Calculated properties

Compound; Symmetry; Theory; Result
monoclinic K₃TlCl₆; #14; r2SCAN + spin-orbit coupling; "spin splitting of the valence band 0.00 meV; valence-band spin-splitting strength α_v 0.00 eV Å; energy separation of the spin-split conduction bands 0.00 meV; spin-splitting coefficient α for conduction electrons 0.00 eV Å"
CuV2F12; P-1; r2SCAN+U+rVV10; "Cu 3d orbital occupancy per atom 9.0; centroid of the occupied Cu 3d PDOS (E_VBM = 0) -2.49 eV; V 3d orbital occupancy per atom 2.6; centroid of the occupied V 3d PDOS (E_VBM = 0) -4.52 eV; F 2p orbital occupancy per atom 5.4; centroid of the occupied F 2p PDOS (E_VBM = 0) -2.91 eV"
monoclinic RbPuO₄; #14; r2SCAN+U; "convex hull distance ΔE_hull 12 meV/atom; density 6.43 g cm⁻³"
orthorhombic FeAlO₂Cl₂; #25; r2SCAN+U+rVV10; electron band mass 2.70 m_0
monoclinic C₆H₄BrClO; #14; r²SCAN; r2SCAN band gap without spin-orbit coupling 3.68 eV
orthorhombic CsPbPS₄; #62; r2SCAN+rVV10; "DOS effective mass m_d* of the conduction band 1.9 m_0; conduction band effective density of states N_c at room temperature 6.7e+19 cm⁻³; splitting between the lowest and second-lowest conduction bands 0.00 eV; hole mass 3.6 m_0; valence band DOS mass 8.9 m_0; effective density of states in the valence band at room temperature 6.6e+20 cm⁻³"
monoclinic NaGeTeO₅; #15; r²SCAN; "imaginary part of the interband dielectric function at 3 eV 0.25; imaginary part of the interband dielectric function at 5 eV 1.5"
triclinic Sr₄Bi₁₁; #2; r2SCAN+rVV10; formation energy -0.5 eV/atom
orthorhombic Ca₃Zn₃Al; #63; r²SCAN; "average volume of calcium atoms by Bader partitioning 16.1 Å^3; average volume of zinc atoms by Bader partitioning 30.3 Å^3; average volume of aluminum atoms by Bader partitioning 27.1 Å^3"
CuPtO2; Pmmm; r2SCAN+U; "magnitude of the O quadrupole coupling constant 3.31 MHz; frequency of the uppermost O NQR line 0.949 MHz"
rhombohedral PrMo₆S₈; #148; r²SCAN; "imaginary part of the interband dielectric function at 0.5 eV 6.4; imaginary part of the interband dielectric function at 0.75 eV 3.0; imaginary part of the interband dielectric function at 1 eV 2.4; imaginary part of the interband dielectric function at 1.25 eV 1.5; imaginary part of the interband dielectric function at 1.5 eV 5.2; imaginary part of the interband dielectric function at 2 eV 12"
orthorhombic V₂Rh₃Pt₃; #47; r²SCAN; "average volume of vanadium atoms by Bader partitioning 9.1 Å^3; average volume of rhodium atoms by Bader partitioning 14.7 Å^3; average volume of platinum atoms by Bader partitioning 16.9 Å^3"
SrAgP2O7; P21/c; r²SCAN; stiffness coefficient c46 -10.3 GPa
Cs4AcO4; C2/m; r2SCAN+rVV10; "electron effective mass at 21° from c* 3.2 m_0; effective electron mass in the b direction 20 m_0; m_e* at 3° from [10−1] 39 m_0"
CaNi5; Imma; r²SCAN; "imaginary part of the interband dielectric function at 0.5 eV 54; imaginary part of the interband dielectric function at 0.75 eV 40; imaginary part of the interband dielectric function at 1 eV 42; imaginary part of the interband dielectric function at 1.25 eV 28; imaginary part of the interband dielectric function at 1.5 eV 26; imaginary part of the interband dielectric function at 2 eV 19"
tetragonal YScCu₂; #123; r²SCAN; "color coordinate L* 70; CIELAB red-green coordinate a* 3; CIE 1976 b* coordinate 10; chroma (C*_ab) 11"